First-principles data

Ba2AgAu3Zn4 in P-4m2 by DFT (r2SCAN) -> second-order elastic constant C11 92.7 GPa, second-order elastic constant C12 39.7 GPa, second-order elastic constant C13 56.8 GPa, second-order elastic constant C33 74.1 GPa, second-order elastic constant C44 20.6 GPa, second-order elastic constant C66 4.7 GPa
Sc3RhPt2 in Cmmm by DFT (r2SCAN) -> mean Bader atomic volume of scandium 10.1 Å^3, mean Bader atomic volume of rhodium 23.2 Å^3, mean Bader atomic volume of platinum 25.3 Å^3
NbSiP in P4/nmm, #129 by DFT (r2SCAN) -> mean atomic volume 15.2 Å^3/atom
HoPtIn in P-62m, #189 by DFT (r2SCAN) -> formation energy -1.15 eV atom⁻¹